{"formula": "Co₂Sn₃Te₃", "sg": "R3̄", "xc": "DFT (r2SCAN)", "ab-plane effective electron mass [m0]": 1.5, "effective mass of electrons along the crystallographic c axis [m0]": 1.2}
{"formula": "Rb2MoCl6", "sg": "R-3m", "xc": "r2SCAN+U+rVV10", "ab-plane effective electron mass [m0]": 6.0, "effective mass of electrons along the crystallographic c axis [m0]": 6.3}
{"formula": "RbBeI₃", "sg": "C2/m", "xc": "r2SCAN+rVV10", "effective mass m_n* for electrons 10° away from [101] [m0]": 0.62, "m_e* along b [m0]": 0.73, "effective mass m_n* for electrons 28° away from [101̄] [m0]": 0.99}
{"formula": "K₂BaThTe₄", "sg": "P2/m", "xc": "r2SCAN+rVV10", "m_e* along b [m0]": 0.43, "effective mass of electrons in the [101] direction [m0]": 0.70, "effective mass of electrons in the [101̄] direction [m0]": 3.6}
{"formula": "Sr₆Te₃SeS₂", "sg": "C2/m", "xc": "r2SCAN+rVV10", "m_e* at 4° from a [m0]": 0.38, "m_e* along b [m0]": 0.39, "electron effective mass along a direction 4° from the reciprocal axis c* [m0]": 0.40}
{"formula": "SnF₂", "sg": "P3̄m1", "xc": "r2SCAN+rVV10", "ab-plane effective electron mass [m0]": 0.87, "effective mass of electrons along the crystallographic c axis [m0]": 0.65}
{"formula": "Sr₂B₂O₅", "sg": "P1̄", "xc": "DFT (r2SCAN)", "effective mass m_n* for electrons 16° away from [110] [m0]": 0.50, "effective mass m_n* for electrons 17° away from [11̄0] [m0]": 0.57, "electron effective mass along a direction 12° from the reciprocal axis c* [m0]": 0.67}
{"formula": "FeHfSbO₆", "sg": "P4₂nm", "xc": "r2SCAN+U", "ab-plane effective electron mass [m0]": 21, "effective mass of electrons along the crystallographic c axis [m0]": 1.5}
{"formula": "Cs₂Pt₃NpS₆", "sg": "Fmmm", "xc": "r2SCAN+rVV10", "effective mass of electrons along the crystallographic c axis [m0]": 6.2, "electron effective mass along a [m0]": 18}
{"formula": "GdYAg₂O₄", "sg": "P3̄m1", "xc": "DFT (r2SCAN)", "ab-plane effective electron mass [m0]": 0.94, "effective mass of electrons along the crystallographic c axis [m0]": 0.41}
{"formula": "Tl₃NpSb₃Se₈", "sg": "R3̄m", "xc": "r2SCAN+rVV10", "ab-plane effective electron mass [m0]": 0.21, "effective mass of electrons along the crystallographic c axis [m0]": 0.17}
{"formula": "KMgCl2F", "sg": "P4/mmm", "xc": "DFT (r2SCAN)", "ab-plane effective electron mass [m0]": 0.37, "effective mass of electrons along the crystallographic c axis [m0]": 0.57}
{"formula": "C7H8N2O", "sg": "P21", "xc": "r2SCAN+rVV10", "m_e* at 4° from a [m0]": 1.2, "electron effective mass along a direction 4° from the reciprocal axis c* [m0]": 6.3, "m_e* along b [m0]": 13}
{"formula": "AgCoPdO4", "sg": "Imma", "xc": "r2SCAN+U", "electron effective mass along a [m0]": 0.70, "effective mass of electrons along the crystallographic c axis [m0]": 0.84, "m_e* along b [m0]": 0.93}
{"formula": "AgSbBr₄", "sg": "C2/c", "xc": "r2SCAN+rVV10", "electron effective mass along a direction 2° from the reciprocal axis c* [m0]": 0.81, "m_e* at 2° from a [m0]": 2.7, "m_e* along b [m0]": 5.0}
{"formula": "BaCaAlF₇", "sg": "P2/c", "xc": "DFT (r2SCAN)", "conduction-band effective mass at 5° from the c axis [m0]": 0.58, "electron effective mass perpendicular to that direction [m0]": 0.53}
{"formula": "ZnInRhO₄", "sg": "Imma", "xc": "DFT (r2SCAN)", "m_e* along b [m0]": 0.49, "effective mass of electrons along the crystallographic c axis [m0]": 0.51, "electron effective mass along a [m0]": 0.62}
{"formula": "KAuH2", "sg": "Pnma", "xc": "DFT (r2SCAN)", "m_e* along b [m0]": 0.29, "electron effective mass along a [m0]": 0.62, "effective mass of electrons along the crystallographic c axis [m0]": 2.3}
{"formula": "K₂Li₄BiSb", "sg": "Pmm2", "xc": "r2SCAN+rVV10", "m_e* along b [m0]": 0.19, "electron effective mass along a [m0]": 0.27, "effective mass of electrons along the crystallographic c axis [m0]": 0.29}
{"formula": "SrIn2Se4", "sg": "Fddd", "xc": "r2SCAN+rVV10", "electron effective mass along a [m0]": 0.15, "m_e* along b [m0]": 0.33, "effective mass of electrons along the crystallographic c axis [m0]": 0.33}
{"formula": "Mn₆O₅F₇", "sg": "P1", "xc": "r2SCAN+U", "effective mass of electrons in the [11̄0] direction [m0]": 2.4, "effective mass m_n* for electrons 12° away from [110] [m0]": 9.2}
{"formula": "C6H8Na2O11S2", "sg": "P-1", "xc": "r2SCAN+rVV10", "effective mass m_n* for electrons 16° away from [110] [m0]": 2.9, "effective mass of electrons in the [11̄0] direction [m0]": 6.9}
{"formula": "CaYAgTe₃", "sg": "P2₁/m", "xc": "r2SCAN+rVV10", "m_e* at 4° from a [m0]": 0.24, "m_e* along b [m0]": 0.30, "electron effective mass along a direction 4° from the reciprocal axis c* [m0]": 1.8}
{"formula": "AuO", "sg": "P2₁/c", "xc": "r2SCAN+rVV10", "m_e* along b [m0]": 2.0, "conduction-band effective mass at 4° from the c axis [m0]": 2.2, "electron effective mass m* along a direction tilted 4° from the reciprocal axis a* [m0]": 7.9}
{"formula": "Sr2BiBr", "sg": "R-3m", "xc": "r2SCAN+rVV10", "ab-plane effective electron mass [m0]": 0.22, "effective mass of electrons along the crystallographic c axis [m0]": 0.28}
{"formula": "YbIrF₇", "sg": "P2₁", "xc": "DFT (r2SCAN)", "m_e* along b [m0]": 27}
{"formula": "C6H2O2N2Cl2", "sg": "P-1", "xc": "r2SCAN+rVV10", "effective mass m_n* for electrons 10° away from [111] [m0]": 1.6, "effective mass m_n* for electrons 27° away from [101̄] [m0]": 3.2, "effective mass m_n* for electrons 15° away from [11̄1] [m0]": 6.6}
{"formula": "K₂Y₄Cu₄Se₉", "sg": "C2/m", "xc": "DFT (r2SCAN)", "m_e* along b [m0]": 0.29, "electron effective mass along a [m0]": 1.0}
{"formula": "RuAsTe", "sg": "P2₁/c", "xc": "DFT (r2SCAN)", "electron effective mass m* along a direction tilted 5° from the reciprocal axis a* [m0]": 0.82, "m_e* along b [m0]": 2.5, "conduction-band effective mass at 5° from the c axis [m0]": 3.1}
{"formula": "Ca₂NpO₄", "sg": "Pbam", "xc": "DFT (r2SCAN)", "effective mass of electrons along the crystallographic c axis [m0]": 3.0, "electron effective mass along a [m0]": 7.7, "m_e* along b [m0]": 28}
{"formula": "Ba₃HfSn₂O₉", "sg": "P3̄m1", "xc": "DFT (r2SCAN)", "ab-plane effective electron mass [m0]": 0.30, "effective mass of electrons along the crystallographic c axis [m0]": 0.39}
{"formula": "RaSc₂F₈", "sg": "C2/m", "xc": "DFT (r2SCAN)", "conduction-band effective mass at 10° from the c axis [m0]": 2.6, "electron effective mass m* along a direction tilted 10° from the reciprocal axis a* [m0]": 12}